First-principles data

Th5Sn2As4N4 [R-3m] was studied in r2SCAN+rVV10, where its E_form equals -1.5 eV per atom.

Cu4MgDy [F-43m] was studied in r2SCAN, where its E_form equals -0.2 eV per atom.

Within PBEsol, WTa35N18 [Cm] is found to have an E_form of -1.0 eV per atom.

Cu7V10Mg [C2/m] was studied in r2SCAN, where its E_form equals 0.0 eV per atom.

Ga2SrSiO6 [P21/c] was studied in r2SCAN, where its E_form equals -2.7 eV per atom.

Within r2SCAN, ZnBa3O [I4/mcm] is found to have an E_form of -1.2 eV per atom.

Within r2SCAN, Ag3VO4 [I-42m] is found to have an E_form of -1.2 eV per atom.

Within r2SCAN, Hf14MgScC8N8 [Pm] is found to have an E_form of -1.5 eV per atom.

WO2 [R3m] was studied in r2SCAN+D4, where its E_form equals -2.1 eV per atom. Experiment gives WO2 (P21/c) a formation enthalpy of -562.8 kJ/mol.

Zr7Hf6AsN12 [P-6m2] was studied in r2SCAN, where its E_form equals -1.9 eV per atom.

TcW8Si [P4/nmm] was studied in r2SCAN, where its E_form equals -0.1 eV per atom.

Within r2SCAN, LiAg2GaF6 [P21/c] is found to have an E_form of -2.3 eV per atom.

Within r2SCAN, Ge2IrO6 [Cmmm] is found to have an E_form of -1.5 eV per atom.

Within HSE06, AlGa2In5As8 [I-4m2] is found to have an E_form of -0.4 eV per atom.

GaW2B2 [Pmmn] was studied in r2SCAN, where its E_form equals -0.2 eV per atom.

Within r2SCAN, Cs2InGaF6 [Fm-3m] is found to have an E_form of -2.8 eV per atom.

Within r2SCAN, SiC [P21] is found to have an E_form of -0.2 eV per atom. In the lab, SiC (β, cubic, F-43m) shows a formation enthalpy of -65.3 kJ/mol (298 K).

Ni3MgB2 [P6222] was studied in r2SCAN, where its E_form equals -0.4 eV per atom.

HgC12F23 [P-1] was studied in rev-vdW-DF2, where its E_form equals -1.1 eV per atom.

Within r2SCAN, Sn2Ru2Hf3 [I4/mmm] is found to have an E_form of -0.5 eV per atom.

Hf3ScMg4N8 [P-4m2] was studied in r2SCAN, where its E_form equals -1.6 eV per atom.

Within r2SCAN+rVV10, Cs2Ru8Ir4Al7Ge3Si2 [I4/mmm] is found to have an E_form of -0.6 eV per atom.

SrInVO5 [C2/c] was studied in r2SCAN, where its E_form equals -2.6 eV per atom.

Within r2SCAN+rVV10, Be8Se9 [C2/c] is found to have an E_form of -0.8 eV per atom.